Computed values

A Ga vacancy defect next to an As-on-Ga antisite defect in zinc-blende GaAs (net spin 0 μB at charge -1 and 1 μB at charge -2) was studied in DD-r²SCAN (remark: such values missed their lab check), where its vertical electron photoionization energy of the defect in charge state -2 equals 0.35 eV, its vertical emission energy for recombination of a valence band hole with the defect in charge state -2 equals 1.00 eV and its vertical optical ionization energy, hole to the valence band, initial charge state -1 equals 1.33 eV.
Within rev-vdW-DF2, PH<sub>3</sub>(ads) on clean Ni(100) (coverage 1.04 per nm², reacted: split into P (on Ni) and 3 × H (on Ni), 3 P-H bonds opened) (remark: the same calculation in r2SCAN+rVV10 missed its lab check; other products may be lower) is found to have an energy of reactive adsorption from the gas phase, negative for exothermic adsorption of -3.75 eV.
Within HSE06, vanadium (V, which isn't a vacancy) on La's site in hexagonal La2O3 (space group P-3m1) (charge +1, spin 1/2, about Cs symmetry, nucleus: V with 4 O at 1.77 to 1.86 Å, part of the defect and with the most spin) is found to have a spin density integrated over the atom's Voronoi cell of 0.945 electrons, a PAW-sphere s spin population of the atom of 0.006 electrons, a p-orbital spin population in the atom's PAW sphere of 0.004 electrons and a d-projected spin magnetization within the atom's PAW sphere of 0.928 electrons.
Within PBEsol on rescaled r²SCAN geometries (VASP), indium on a gold site at a coherent twin boundary (CTB) on (111) in Au (space group Fm-3m, No. 225) (remark: not checked against measurements) is found to have a segregation energy at the site closest to the fault plane (negative = bound) of -0.049 eV.